Simulation summary

FeAgO4 (space group P-1)
functional: r²SCAN+U
rms vibrational amplitude of silver along a single axis at T = 298 K: 0.087 Å
rms vibrational amplitude of iron along a single axis at T = 298 K: 0.081 Å
rms vibrational amplitude of oxygen along a single axis at T = 298 K: 0.104 Å

Na2TeO3 (space group P21/c)
functional: r2SCAN meta-GGA
rms vibrational amplitude of sodium along a single axis at T = 298 K: 0.124 Å
rms vibrational amplitude of tellurium along a single axis at T = 298 K: 0.089 Å
rms vibrational amplitude of oxygen along a single axis at T = 298 K: 0.111 Å

Cs2GeSe4 (space group C2/m)
functional: r²SCAN+rVV10
rms vibrational amplitude of cesium along a single axis at T = 298 K: 0.170 Å
rms vibrational amplitude of germanium along a single axis at T = 298 K: 0.140 Å
rms vibrational amplitude of selenium along a single axis at T = 298 K: 0.158 Å

Ca3SeO6 (space group R-3)
functional: r2SCAN meta-GGA
rms vibrational amplitude of calcium along a single axis at T = 298 K: 0.075 Å
rms vibrational amplitude of selenium along a single axis at T = 298 K: 0.059 Å
rms vibrational amplitude of oxygen along a single axis at T = 298 K: 0.081 Å

Mo2CrSe2S4 (space group R3m)
functional: r²SCAN+rVV10
rms vibrational amplitude of chromium along a single axis at T = 298 K: 0.081 Å
rms vibrational amplitude of molybdenum along a single axis at T = 298 K: 0.066 Å
rms vibrational amplitude of selenium along a single axis at T = 298 K: 0.086 Å
rms vibrational amplitude of sulfur along a single axis at T = 298 K: 0.077 Å

BaAgF4 (space group I4/mcm)
functional: r2SCAN meta-GGA
rms vibrational amplitude of silver along a single axis at T = 298 K: 0.117 Å
rms vibrational amplitude of barium along a single axis at T = 298 K: 0.107 Å
rms vibrational amplitude of fluorine along a single axis at T = 298 K: 0.164 Å

KCO2N3 (space group P21/c)
functional: r2SCAN meta-GGA
rms vibrational amplitude of potassium along a single axis at T = 298 K: 0.169 Å
rms vibrational amplitude of carbon along a single axis at T = 298 K: 0.159 Å
rms vibrational amplitude of oxygen along a single axis at T = 298 K: 0.195 Å
rms vibrational amplitude of nitrogen along a single axis at T = 298 K: 0.171 Å

LiMoO2 (space group R-3m)
functional: r²SCAN+U
rms vibrational amplitude of lithium along a single axis at T = 298 K: 0.148 Å
rms vibrational amplitude of molybdenum along a single axis at T = 298 K: 0.070 Å
rms vibrational amplitude of oxygen along a single axis at T = 298 K: 0.083 Å

BaVS2O8 (space group R-3)
functional: r²SCAN+U
rms vibrational amplitude of barium along a single axis at T = 298 K: 0.095 Å
rms vibrational amplitude of vanadium along a single axis at T = 298 K: 0.077 Å
rms vibrational amplitude of sulfur along a single axis at T = 298 K: 0.077 Å
rms vibrational amplitude of oxygen along a single axis at T = 298 K: 0.103 Å

AlSrGeH (space group P3m1)
functional: r2SCAN meta-GGA
rms vibrational amplitude of strontium along a single axis at T = 298 K: 0.097 Å
rms vibrational amplitude of aluminum along a single axis at T = 298 K: 0.088 Å
rms vibrational amplitude of germanium along a single axis at T = 298 K: 0.091 Å
rms vibrational amplitude of hydrogen along a single axis at T = 298 K: 0.151 Å

layered RhLiO2 (space group R-3m)
functional: r2SCAN meta-GGA
rms vibrational amplitude of lithium along a single axis at T = 298 K: 0.145 Å
rms vibrational amplitude of rhodium along a single axis at T = 298 K: 0.059 Å
rms vibrational amplitude of oxygen along a single axis at T = 298 K: 0.076 Å

BeCd3Te4 (space group P-43m)
functional: r²SCAN+rVV10
rms vibrational amplitude of cadmium along a single axis at T = 298 K: 0.142 Å
rms vibrational amplitude of beryllium along a single axis at T = 298 K: 0.129 Å
rms vibrational amplitude of tellurium along a single axis at T = 298 K: 0.120 Å

Ba3MgTaNbO9 (space group P3m1)
functional: r2SCAN meta-GGA
rms vibrational amplitude of barium along a single axis at T = 298 K: 0.076 Å
rms vibrational amplitude of magnesium along a single axis at T = 298 K: 0.071 Å
rms vibrational amplitude of tantalum along a single axis at T = 298 K: 0.053 Å
rms vibrational amplitude of niobium along a single axis at T = 298 K: 0.056 Å
rms vibrational amplitude of oxygen along a single axis at T = 298 K: 0.082 Å

MoV2F8 (space group C2/m)
functional: r²SCAN+U
rms vibrational amplitude of vanadium along a single axis at T = 298 K: 0.080 Å
rms vibrational amplitude of molybdenum along a single axis at T = 298 K: 0.082 Å
rms vibrational amplitude of fluorine along a single axis at T = 298 K: 0.114 Å

hexagonal potassium hexafluorosilicate
functional: r2SCAN meta-GGA
rms vibrational amplitude of potassium along a single axis at T = 298 K: 0.136 Å
rms vibrational amplitude of silicon along a single axis at T = 298 K: 0.108 Å
rms vibrational amplitude of fluorine along a single axis at T = 298 K: 0.142 Å

AuAg3S2 (space group I4132)
functional: r2SCAN meta-GGA
rms vibrational amplitude of silver along a single axis at T = 298 K: 0.159 Å
rms vibrational amplitude of gold along a single axis at T = 298 K: 0.139 Å
rms vibrational amplitude of sulfur along a single axis at T = 298 K: 0.140 Å